{"compound": "BN", "space_group": "F-43m", "system": "Ni on B's site", "method": "r2SCAN with HSE06 band edges", "remark": "a charge may not be stable; a further charge may be stable; this method missed its lab check", "highest stable charge state [e]": 2}
{"compound": "orthorhombic HfZrO4", "space_group": "Cmmm", "system": "La atom occupying a Zr lattice site (LaZr)", "method": "HSE", "remark": "a lower state may be missing; a further charge may be stable; not checked against measurements", "highest stable charge state [e]": 1, "q_min (lowest stable charge state) [e]": -1}